Simulation summary

* Mg5ZnO6 [P31m]: PBEsol a-axis lattice constant 5.680 angstrom, cell parameter along the c axis 5.091 angstrom, mass density 3.302 g/cm^3, mean nearest-neighbor separation 1.971 angstrom, shortest center-to-vertex distance in the Zn coordination polyhedron 1.984 angstrom, maximum distance from Zn to its first-shell neighbors 1.996 angstrom